Calculated properties

At the r2SCAN+D3(BJ) level, As2SSe2 (R-3m) (+3% biaxial strain in the (0001) plane, other dimensions held) shows a mean nearest-neighbor separation of 2.654 Å, a shortest Se–X distance (X in the first shell) of 2.634 Å and a d$_{max}$ from Se to its first coordination shell of 2.634 Å.
According to r²SCAN, GeTe$_{2}$ (Fdd2) (+3% (001) biaxial strain, out-of-plane dimension fixed) has a mean nearest-neighbor separation of 2.609 Å, a shortest Ge–X distance (X in the first shell) of 2.602 Å and a d$_{max}$ from Ge to its first coordination shell of 2.626 Å.
According to PBEsol, Gd3GaO (P-4m2) (on the lattice of Gd3AlO) has a mean nearest-neighbor separation of 2.558 Å and a mean distance d$_{avg}$ of the 12 nearest atoms from the Ga site of 3.342 Å.
At the r2SCAN+rVV10 level, TeOBr2I2 (C2/m) (on the lattice of WOBr2I2) shows a mean nearest-neighbor separation of 2.444 Å and a mean distance d$_{avg}$ of the 2 nearest atoms from the Te site of 1.887 Å.
At the r²SCAN level, Sc$_{5}$Al$_{2}$N$_{7}$ (R$\bar{3}$m) (+1.5% (0001) biaxial strain, out-of-plane dimension fixed) shows a mean nearest-neighbor separation of 2.197 Å, a shortest Al–X distance (X in the first shell) of 2.140 Å and a d$_{max}$ from Al to its first coordination shell of 2.140 Å.
At the r2SCAN+D3(BJ) level, TaNb$_{2}$S$_{6}$H$_{3}$ (Cm) (in the unit cell of TaNb$_{2}$Se$_{6}$H$_{3}$) shows a mean nearest-neighbor separation of 2.253 Å and a mean distance d$_{avg}$ of the 6 nearest atoms from the S site of 2.546 Å.
At the r²SCAN level, ordered Al$_{0.5}$Ga$_{0.5}$ (P$\bar{6}$m2) (in the unit cell of MgGa) shows a mean nearest-neighbor separation of 2.878 Å and a mean distance d$_{avg}$ of the 12 nearest atoms from the Al site of 3.017 Å.
According to r²SCAN, Hf2Ti2O (P-3m1) (on the lattice of Hf2Zr2O) has a mean nearest-neighbor separation of 2.639 Å and a mean distance d$_{avg}$ of the 12 nearest atoms from the Ti site of 3.180 Å.